According to DFT-PBEsol, Co₂VHfB₆ in C2/m has an E_f of -0.68 eV per atom.
At the hybrid DFT (HSE06) level, SnAu₂In₂ in P3m1 (remark: doubtful) shows an electronic DOS in a window of about ±0.2 eV centered on the Fermi energy of 0.344 states/eV per atom.